DFT results

When Zr solute at the Σ5(210)[001] STGB in bcc Mo (one solute atom per 0.89 nm²) is calculated with RPBE (remark: the same calculation in r2SCAN missed its lab check), the segregation energy at the most stable site, relative to a substitutional site in bulk Mo (negative = favorable segregation) is -0.68 eV.